amorphous InGaZnO<sub>4</sub> surface at a coverage of 6.9 OH per nm², In atom (in C10H14InO4; bonded to 4 O, and to 2 O of the surface) of the adsorbed product of the step O-H* + In(acac)3 → O-In(acac)2* + Hacac, adsorption density 0.86 nm⁻²; HSE06 ΔSCF on r2SCAN+rVV10 geometries (remark: its lab check passed, but had no case like this; one small patch, and a learned potential made the glass; the surface is metastable, as it has a lower form; its calibration, in a metal, may not carry over; the product may have lower forms); E<sub>B</sub>(In 3d5/2) (adsorbate-free surface E<sub>vac</sub> = 0, calibrated to one experimental line) 449.61 eV